DFT results

Ni₃Pd₃GeSi₂ (#174); WC; average DOS within approximately ±0.4 eV of the Fermi level 0.254 states/eV per atom
ZnNi₄Zr (#216), neutral Zr antisite on the Zn site (Zr_{Zn}), 24-atom cell; LDA; average DOS within approximately ±0.4 eV of the Fermi level 0.711 states/eV per atom
Ag5W3 (Im-3m); LDA; average DOS within approximately ±0.4 eV of the Fermi level 1.086 states/eV per atom
Ge (Ia-3); LAK; average DOS within approximately ±0.4 eV of the Fermi level 0.144 states/eV per atom
B2 RuZr (#221); AM05; average DOS within approximately ±0.4 eV of the Fermi level 0.354 states/eV per atom
In₂La₆CO (#123); r2SCAN; average DOS within approximately ±0.4 eV of the Fermi level 0.555 states/eV per atom
Cu3Se2 (Cm), In substituting for Cu (7-fold site), 1 in 18; optB88-vdW; average DOS within approximately ±0.4 eV of the Fermi level 0.499 states/eV per atom
NiMnP (#189), substitutional Se impurity at the P site (Se_{P}) (next to 6 Mn and 3 Ni), 1 in 9; r2SCAN; average DOS within approximately ±0.4 eV of the Fermi level 0.469 states/eV per atom; degree of spin polarisation around EF -0.22 %; total spin moment per cell 33.46 μ_B; max. atomic spin moment ms 3.589 μ_B